The (110) surface of HfTi2C2N (space group I4mm) (8.8 Å film) was studied in HSE03+SOC, where its density of states within about 0.2 eV of the Fermi level equals 0.192 states/eV per atom. Within r2SCAN+SOC, SrCuP (space group P-6m2) is found to have a density of states within about 0.2 eV of the Fermi level of 0.193 states/eV per atom and a mean Fermi velocity of 3.267 10⁵ m/s. Within r2SCAN+SOC, the (010) facet of La₃NTeSe (space group P2₁/m) (6.3 Å thick film) is found to have a density of states within about 0.2 eV of the Fermi level of 0.741 states/eV per atom. Within LDA, a (001)-oriented film of InRh₂Ta₂ (approximately 8 Å thick, indexed in the unit cell of the ordered structure) is found to have a density of states within about 0.2 eV of the Fermi level of 1.093 states/eV per atom. A nanosheet of Sn₂VSe₆ (space group C2/m) (layer count 2) was studied in LDA, where its density of states within about 0.2 eV of the Fermi level equals 0.516 states/eV per atom, its spin polarisation near the Fermi level equals 57.71 % and its largest spin moment on one atom equals 0.936 μB. Within PBEsol, the (100) surface of WMnNi2 (space group I4/mmm) (7.1 Å film) is found to have a density of states within about 0.2 eV of the Fermi level of 0.862 states/eV per atom, a spin polarisation near the Fermi level of -18.16 % and a largest spin moment on one atom of 3.719 μB. Within optB86b-vdW, the (001) facet of RhIr₂ (space group Immm) (4.0 Å thick film) is found to have a density of states within about 0.2 eV of the Fermi level of 1.919 states/eV per atom. The (110) surface of ScPdNiGa (space group F-43m) (8.7 Å film) was studied in HSE06, where its density of states within about 0.2 eV of the Fermi level equals 0.437 states/eV per atom. The (110) facet of LaMg₅Ba₄ (space group P4/mmm) (5.9 Å thick film) was studied in r2SCAN (remark: doubtful), where its density of states within about 0.2 eV of the Fermi level equals 1.183 states/eV per atom. Within LDA, the (101̄0) facet of Ga₃FeMg₂ (space group P6₃/mmc) (4.5 Å thick film) is found to have a density of states within about 0.2 eV of the Fermi level of 0.667 states/eV per atom and a largest spin moment on one atom of 1.884 μB. Within HISS, the (10-10) surface of CoIn8 (space group P-62m) (6.7 Å film) (remark: doubtful) is found to have a density of states within about 0.2 eV of the Fermi level of 0.494 states/eV per atom. Within PBEsol, the (110) facet of BiSn₂Sr₂ (space group Cmmm) (13.1 Å thick film) is found to have a density of states within about 0.2 eV of the Fermi level of 0.463 states/eV per atom. Within PBEsol, the (010) facet of ordered Hf₁.₅Zr₀.₅CN (space group C2/m) (8.1 Å thick film) is found to have a density of states within about 0.2 eV of the Fermi level of 0.327 states/eV per atom. Within r2SCAN, the (110) surface of VNiGe (space group Pnma) (9.3 Å film) is found to have a density of states within about 0.2 eV of the Fermi level of 0.889 states/eV per atom. CrB2 (space group R-3m) was studied in TM, where its density of states within about 0.2 eV of the Fermi level equals 0.402 states/eV per atom. Within r2SCAN, the (001) facet of RuY₃Ba (space group Pmma) (19.9 Å thick film) is found to have a density of states within about 0.2 eV of the Fermi level of 1.010 states/eV per atom.